Formula	Case	Theory	Remark	Result
WCl₅ on the Si-terminated tetragonal WSi₂(112) surface at an initial I coverage of 5.6 atoms/nm²	slab cell with a surface area of 1.24 nm²	rev-vdW-DF2	the surface itself rearranges; the layer rearranges into a higher form than its reference, and a lower one may exist; the layer has a lower arrangement that the search missed; may include a further rebuilding of the surface	shortest Cl–Si bond length between adsorbate and surface 2.23 Å; largest W-Cl bond length inside the adsorbate 2.56 Å
clean beta-phase Si₃N₄(0001) substrate after Si₂Cl₆ adsorption	molecular adsorption, coverage 0.67 nm⁻²	r²SCAN+rVV10	partly dissociated, with a bond stretched by over 18%; the surface is metastable, as it has a lower form; at best metastable, as a reacted form is lower in r2SCAN+rVV10	shortest bond from adsorbate Cl to surface Si 2.08 Å; shortest bond from adsorbate Si to surface N 1.75 Å; largest change in Si-Cl bond length on adsorption 0.451 Å; maximum adsorption-induced Si–Si bond length change 0.090 Å